HSE06 predicts that a substitutional fluorine impurity at the sulfur site in 2H-MoS2 [P63/mmc] has a distance from the F atom to its nearest neighbour, Mo (charge 0) of 2.14 Å, a displacement of the F atom from the lattice site (charge 0) of 0.35 Å, a distance from the F atom to its nearest neighbour, Mo (charge -1) of 2.13 Å and a displacement of the F atom from the lattice site (charge -1) of 0.48 Å.